Simulation summary

Rh2CuAl (Pmm2) by PBE -> cell volume per atom 14 Å3/atom
ScInN2 (P-4m2), (001)-plane biaxial strain: -1% by PET-MAD-S 1.6 (machine-learned potential) -> cell volume per atom 15 Å3/atom